At the r2SCAN level, the point defect As<sub>S</sub> in a sheet of TiHf<sub>2</sub>S<sub>2</sub>Se<sub>4</sub> (1 of 6 replaced) shows a cell length a of 3.663 Å, a b of 18.97 Å, a thickness between the outermost atoms of 3.230 Å, a doped-site bond distance d<sub>avg</sub>, averaged over the 3 nearest neighbours of 2.657 Å and a ΔA<sub>atom</sub>/A<sub>atom</sub> of -0.678 %.
According to r2SCAN, Cl substituting for S (site 2 of 6) in Cd2HgS3 (Cm) (1 in 18) has a cell length a of 15.50 Å, a b of 4.197 Å, a length of lattice vector c of 9.977 Å, a doped-site bond distance d<sub>avg</sub>, averaged over the 4 nearest neighbours of 2.841 Å and a change in average atomic volume of 1.815 %.